DFT results

alpha-Li<sub>2</sub>O, +2.4% biaxial strain in the (110) plane, other dimensions held by PBEsol → total energy per atom referenced to zero strain 5.704 meV atom⁻¹, mean in-plane stress (negative in compression) 4.503 GPa
RaMgPH [P3m1], +0.5% biaxial strain in the (0001) plane by r2SCAN → total energy per atom referenced to zero strain 0.401 meV atom⁻¹, mean in-plane stress (negative in compression) 0.553 GPa
CsPbBr<sub>3</sub> [Cmcm], +3.6% biaxial strain in the (010) plane by r2SCAN → total energy per atom referenced to zero strain 6.751 meV atom⁻¹, mean in-plane stress (negative in compression) 0.810 GPa
B2NP [R3m], +1.5% biaxial strain in the (10-10) plane by SevenNet-l3i5 (machine-learned potential) → total energy per atom referenced to zero strain 6.927 meV atom⁻¹, mean in-plane stress (negative in compression) 8.936 GPa
In<sub>2</sub>GaP<sub>3</sub> [P3m1], -0.75% biaxial strain in the (0001) plane by PET-OMat-S (machine-learned potential) → total energy per atom referenced to zero strain 1.178 meV atom⁻¹, mean in-plane stress (negative in compression) -1.036 GPa
ordered HfS<sub>1.5</sub>Se<sub>0.5</sub> [Pm], -0.75% biaxial strain in the (100) plane by r2SCAN+D3(BJ) → total energy per atom referenced to zero strain 1.386 meV atom⁻¹, mean in-plane stress (negative in compression) -1.296 GPa
CoIr3Sb4Te4 [R3], -2.4% biaxial strain in the (0001) plane by PBEsol → total energy per atom referenced to zero strain 20.65 meV atom⁻¹, mean in-plane stress (negative in compression) -6.765 GPa
Ga2Se2Te [I41md], +1.5% biaxial strain in the (100) plane by LDA → total energy per atom referenced to zero strain 2.191 meV atom⁻¹, mean in-plane stress (negative in compression) 0.835 GPa
2H-WS<sub>2</sub> [P6<sub>3</sub>/mmc], +3.38% shear strain between [11-20] and [0001] by rev-vdW-DF2 → total energy per atom referenced to zero strain 1.013 meV atom⁻¹, shear stress σ<sub>s</sub> 0.508 GPa
SnGeSi<sub>4</sub> [I-4m2], +2.4% shear strain between [110] and [001] by r2SCAN → total energy per atom referenced to zero strain 2.731 meV atom⁻¹, shear stress σ<sub>s</sub> 1.610 GPa
La<sub>4</sub>Se<sub>3</sub>SCl<sub>4</sub> [Pm], +2.4% biaxial strain in the (001) plane, other dimensions held by PBEsol → total energy per atom referenced to zero strain 12.96 meV atom⁻¹, mean in-plane stress (negative in compression) 3.372 GPa
rhombohedral BaTiO<sub>3</sub> [R3m], +0.8% biaxial strain in the (11-20) plane by LDA → total energy per atom referenced to zero strain 1.405 meV atom⁻¹, mean in-plane stress (negative in compression) 2.364 GPa